Calculated properties

1. monoclinic ordered Rb0.4Na0.6I in C2/m, No. 12: r2SCAN+rVV10 electron mass (along b) 0.32 m_e, electron mass (at 5° from a) 0.33 m_e, electron mass (at 5° from the normal to the ab plane) 0.34 m_e
2. orthorhombic AgMoO6As in P212121, No. 19: r²SCAN electron density of states mass 3.5 m_e, effective density of conduction states at 300 K 1.6e+20 per cm³, distance to the next conduction band 0.00 eV, hole mass 15 m_e, hole density of states mass 18 m_e, effective density of valence states at 300 K 1.9e+21 per cm³
3. monoclinic PdCdKCl6 in C2, No. 5: HSE06 calculated least direct gap 2.01 eV
4. monoclinic Pd6Ca2Te in C2/m, No. 12: r²SCAN reflectance (450 nm) 48 %, reflectance (550 nm) 48 %, reflectance (633 nm) 49 %, reflectance (650 nm) 51 %
5. AuSn in I4/mmm: r²SCAN interband ε2 (0.5 eV) 151, interband ε2 (0.75 eV) 59, interband ε2 (1 eV) 38, interband ε2 (1.25 eV) 28, interband ε2 (1.5 eV) 26, interband ε2 (2 eV) 19
6. hexagonal CoRbCl3 in P63/mmc, No. 194: r2SCAN+U+rVV10 gap slope with pressure -65.9 meV/GPa, calculated gap slope with log volume 1.57 eV, calculated least direct gap slope with log volume 1.57 eV, log moment slope with log volume 0.05, hydrostatic bulk modulus 23.8 GPa
7. CdInBr3 in Pnma: r2SCAN+rVV10 nearest neighbours (Cd–Br) 2.69 Å, nearest neighbours (In–Br) 3.22 Å
8. tetragonal Al2Ba4NaB8O18Cl3 in P42nm, No. 102: r²SCAN calculated band gap 5.29 eV